DFT results

| Compound | Symmetry | Case | Theory | Remark | Result | experimental value |
|---|---|---|---|---|---|---|
| monoclinic MgGaVS₃Se | #8 | - | DFT-HSE06 | - | net magnetization 0.29 μ_B/atom | - |
| monoclinic CaWO₄ (calcium tungsten oxide) | #15 | Mg_Ca, substitution level 1/4 | DFT-r2SCAN | - | computed widest DOS gap near the Fermi level EF 4.339 eV; computed highest occupied to lowest unoccupied eigenvalue gap 4.339 eV | - |
| trigonal Sc₂Se₃ (scandium sesquiselenide) | #164 | 2D slab, 1-layer-thick film | HSE06+D3 | - | computed band gap Eg 2.34 eV | bulk Sc2Se3 (Fddd): band gap 2.13 eV |
| monoclinic ZrSe₃ (zirconium triselenide) | #11 | W_Zr, substitution level 1/12 | DFT (LDA) | - | computed highest occupied to lowest unoccupied eigenvalue gap 0.000 eV | - |
| Co4NiPtAl6 | C2/m | - | DFT-HSE06 | doubtful | enthalpy of formation -0.69 eV per atom | - |
| tetragonal Mn₂Rh₄AlSi | #123 | - | DFT-PBEsol | - | net magnetization 1.12 μ_B/atom | - |
| rhombohedral TaS₂H | #160 | 2D slab, 1-layer-thick film | r2SCAN+D3(BJ) | - | E_vac − E_CBM 4.04 eV | - |
| trigonal CsYSnCl₆(112̄0) | #149 | 14.3 Å thin film | DFT (LDA) | - | E_vac − E_CBM 2.98 eV | - |
| In2Ga6AsP3Sb4 | Fmm2 | - | DFT-HSE06 | - | density 5.170 g/cc; mean nearest-neighbor separation 2.529 Å; lattice parameter a 8.386 Å; unit cell dimension b 8.395 Å; length of lattice vector c 23.77 Å; mean bond length at the P site for 4-fold coordination 2.505 Å | - |
| hexagonal WSi2 | P6222 | Cr substituting for W, 1 in 9 | DFT-HSE06 | - | substitutional energy 0.87 eV | - |
| dhcp FeH | P63/mmc | - | HISS | doubtful: the run may have ended in a false, metastable or unconverged electronic or spin state | net magnetization 1.43 μ_B/atom | FeH (ε' (double hcp), P63/mmc): saturation moment per atom 1.1 μB (0 K, approximate, x about 1) |
| tetragonal TiCoPtAl | #119 | - | AM05+SOC | doubtful: the average over energy may be far from the value at the Fermi level itself, and can even change the other way | electronic DOS in a window of about ±0.4 eV centered on the Fermi energy 0.652 states/eV per atom | - |